DFT results

Q: What does r²SCAN+rVV10 give for KCuHg2Cl8 (P-1)?
A: The mean Bader basin volume (K) is 21.9 Å³, the mean Bader basin volume (Cu) is 10.5 Å³, the mean Bader basin volume (Hg) is 23.4 Å³ and the mean Bader basin volume (Cl) is 30.4 Å³.